Computed values

Task: estimate the DFT (PBE) result for cubic FeF4 (Im-3).
Answer: maximum on-site magnetic moment 2.89 μB, magnetisation μ_0M 0.58 T and energy change from FM to the most stable non-FM ordering 0.9 meV per magnetic atom